Calculated properties

Compound; Case; Method; Remark; Minimum Sn-Ru distance from the solute [angstrom]; Minimum Sn-Ti distance from the solute [angstrom]; Magnetic moment of the Sn solute (Hirshfeld) [μB]; Voronoi volume of the Sn solute [Å³]
Sn impurity at the Ru(0001)/Ti(0001) CSL interface; most stable solute site, one solute atom every 1.01 nm², 16:13 match of surface cells, rotated 13.9°, Ti strained 2.2% and 2.2% in-plane; DFT-r2SCAN; an idealized interface, with no sites tried inside the Ti; 2.71; 2.80; 0.00; 15.3